{"compound": "Na2ZnS2", "space_group": "Ibam", "system": "(101) surface, ending in Na over S, from the bulk band edges", "method": "HSE06", "E_vac − E_CBM [eV]": 2.42}